Formula; Method; Result
cubic NdMg₂(111)/cubic Cu₂O(111) stack; r2SCAN+rVV10; "shortest distance across 2.23 Å; interface dipole -0.823 eV"
cubic Au(100)/cubic NiO(100) stack; r2SCAN+rVV10; "shortest distance across 2.59 Å; interface dipole 1.09 eV"
tetragonal TiAl₃(001)/tetragonal Cu₂HgGeS₄(001) stack; r2SCAN+rVV10; "shortest distance across 2.46 Å; interface dipole -0.662 eV"
tetragonal Cs₂HgO₂(001)/cubic Si(100) stack; r2SCAN+rVV10; "shortest distance across 3.82 Å; interface dipole -2.04 eV"
monoclinic Pd₅B₂(201)/rhombohedral TlSbTe₂(0001) stack; r2SCAN+rVV10; "shortest distance across 2.61 Å; interface dipole 1.06 eV"
P-3m1 Ge2Sb2Te5(0001) on Fdd2 Au2O3(110); r2SCAN+rVV10; "shortest distance across 1.90 Å; interface dipole -1.41 eV"
cubic C(111)/rhombohedral NiTiO₃(0001) stack; r2SCAN+rVV10; shortest distance across 1.98 Å
cubic CdS(100)/cubic InP(100) stack, coincidence cell 2; r2SCAN+rVV10; "shortest distance across 2.51 Å; interface dipole 0.639 eV"